DFT results

transition-state theory on rev-vdW-DF2//r2SCAN+rVV10 (no better than guessing on published processes) predicts that the initial uptake of triisobutylaluminium with no inhibitor on Ru(0001) (clean) vs. a-SiO₂ (4.1 OH nm⁻²) (10 Pa precursor partial pressure) (remark: this method missed its lab check on sticking probabilities; first steps on ideal surfaces, not a film's selectivity; one patch of a glass that a learned potential made; the slab has a lower form; this approach missed its lab check on selectivity; uptake on Ru(0001) may be too high) has a log10(R_Ru(0001)/R_SiO₂) for uptake at 150 °C of 0.0, a log10(R_Ru(0001)/R_SiO₂) for uptake at 250 °C of 0.0 and a log10(R_Ru(0001)/R_SiO₂) for uptake at 350 °C of 0.4.